Calculated properties

r2SCAN run on amorphous In-Ga-Zn oxide (In:Ga:Zn = 1:1:2), Ga atom (bonded to 4 O at 1.81 to 1.89 Å), defect-free, quenched sample 4 (remark: such values missed their lab check; a learned potential made the glass) finished: C_Q (e²qQ/h) of ⁷¹Ga = 20.4 MHz, EFG asymmetry parameter η = 0.78
ωB97M-V/SMD//B3LYP-D4 with no outer waters run on [CrCl2(H2O)3] (solvent: water), square pyramidal, quintet finished: partial charge on Cr from IAO population analysis = 1.13 e, mean IAO partial charge on the Cl ligands = -0.73 e, mean IAO charge of the aqua ligands = 0.11 e, most positive H atomic charge (IAO) = 0.436 e, Cr spin population = 3.89
PBEsol run on polar o-HfO2 with 3.12% of the cations replaced by Mg and 1.56% of the O sites left vacant as compensation, (111) layer under equibiaxial strain of -2%, one Hf31MgO63 special quasi-random cell, domain-wall-free switching through Pbcm with oxygen displaced across the cation layers (remark: not checked against measurements) finished: polarization switching barrier = 149.2 meV per formula unit, energy of the polarization-reversed state with respect to the starting state, for a fixed dopant arrangement = 0.7 meV per formula unit, P_s = ΔP/2 along the c axis = 65.2 μC cm⁻²
transition-state theory on optB88-vdW//r2SCAN+rVV10 run on clean C54-TiSi2(001), reaction HfCl4 → HfCl4* (between the inhibitors) at a full inhibitor layer of bis(dimethylamino)dimethylsilane (bound by SiMe2(NMe2)2 → SiC4H12N* + C2H6N*; 1.3 per nm²), A = 1.57 nm², P = 10 Pa (remark: not checked against measurements; from a constrained structure, not a true saddle; the slab has a lower form; the top may be a constrained point on the way into the layer; with estimated vibrations) finished: log10(k/s⁻¹) from the adsorbed state at 250 °C = 11.6